Computed values

Q: What does DFT (r2SCAN) give for CoAuIn4 (R-3m) (remark: doubtful: it includes the strain energy of another functional's geometry)?
A: The heat of formation is -0.1 eV per atom.

Task: estimate the PET-OMAD-S (machine-learned potential) result for Ta3Nb2C5 (R-3m).
Answer: heat of formation -0.7 eV per atom

Q: What does WC give for Na6AuCuO4 (Cmmm, orthorhombic) (remark: doubtful: it includes the strain energy of another functional's geometry)?
A: The heat of formation is -1.1 eV per atom.

Measurements on H2CoO2 (P-3m1) find a formation enthalpy of -539.7 kJ/mol (pink, 298.15 K).
Q: What does rev-vdW-DF2 give for beta-H2CoO2?
A: The heat of formation is -0.9 eV per atom.

Q: What does DFT (r2SCAN) give for Zn3SeTe2 (Cm) (remark: doubtful: it includes the strain energy of another functional's geometry)?
A: The heat of formation is -0.6 eV per atom.

Task: estimate the DFT-LDA result for Bi2InSbTe6 (Pm, monoclinic) (remark: doubtful: it includes the strain energy of another functional's geometry).
Answer: heat of formation -0.2 eV per atom

Q: What does DFT (PBE) give for Ga2Al2As3Bi (Pm)?
A: The heat of formation is -0.2 eV per atom.

Q: What does DFT (PBE) give for CuInSeS (Cc, monoclinic) (remark: doubtful: it includes the strain energy of another functional's geometry)?
A: The heat of formation is -0.4 eV per atom.

Task: estimate the PET-OMat-S+D3(BJ) (machine-learned potential) result for Ga3PAs2 (P63mc).
Answer: heat of formation -0.3 eV per atom

Task: estimate the DFT (PBE) result for Sr3Zr2SnO9 (Cmmm, orthorhombic).
Answer: heat of formation -2.9 eV per atom

Task: estimate the PBE+D3(BJ) result for WSSe (P3m1, trigonal).
Answer: heat of formation -0.7 eV per atom

As measured, InSe (rhombohedral, R3m) has a formation enthalpy of -118 kJ/mol (298 K).
Task: estimate the DFT (PBEsol) result for InSe (Pnnm, orthorhombic).
Answer: heat of formation -0.5 eV per atom

Task: estimate the revPBE result for SiGe2N4 (Fd-3m, cubic) (remark: doubtful: it includes the strain energy of another functional's geometry).
Answer: heat of formation 0.0 eV per atom

Q: What does MACE-MPA-0 (machine-learned potential) give for 1T-TaSe2 (remark: doubtful: it includes the strain energy of another functional's geometry)?
A: The heat of formation is -0.8 eV per atom.

Q: What does DFT (PBEsol) give for Ag2CuSn (Pmn21)?
A: The heat of formation is 0.0 eV per atom.

Q: What does DFT-LDA give for a sheet of BiCrS2Br2 (Pmm2, orthorhombic) (1 layer) (remark: doubtful: it includes the strain energy of another functional's geometry)?
A: The heat of formation is -0.7 eV per atom.